| crystal | space group | method | density of states within about 0.2 eV of the Fermi energy [states/eV per atom] | average vF [10⁵ m/s] | spin polarization around the Fermi energy [%] | largest on-site spin moment [μB] |
|---|---|---|---|---|---|---|
| NiPt3 | Pmmm | r2SCAN+rVV10 | 1.116 | 3.513 | -43.72 | 1.017 |